First-principles data

With DD-r2SCAN, we obtain for Be on Hf's site in monoclinic HfO2 (space group P21/c) (net spin 0 μB at charge 0 and 1 μB at charge -1, in a metastable form at charge 0) (remark: it has rearranged away from the named sites; the same atoms are lower as another defect; a lower electronic state was found; one charge is never the lowest (negative U); from an extrapolated curve; such barriers missed their lab check, and real ones can be far lower) a Marcus capture barrier (electron capture at charge 0) of 0.24 eV.
With DD-r2SCAN, we obtain for Mn_Si in elemental silicon (Si) (spin magnetic moments of 2 and 3 μB in charge states +1 and 0, respectively) (remark: may be a broken-symmetry spin state; such barriers missed their lab check, and real ones can be far lower) a Marcus capture barrier (electron capture at charge +1) of 1.50 eV and a Marcus capture barrier (hole capture at charge 0) of 0.07 eV.
With r2SCAN, we obtain for C_i in 4H-carborundum (space group P63mc, hexagonal) (spin magnetic moments of 1 and 2 μB in charge states +1 and 0, respectively) (remark: the spin is unsure; such barriers missed their lab check, and real ones can be far lower) a Marcus capture barrier (electron capture at charge +1) of 0.62 eV, a classical capture barrier from the configuration-coordinate curves (hole capture at charge 0) of 0.43 eV and a Marcus capture barrier (hole capture at charge 0) of 0.32 eV.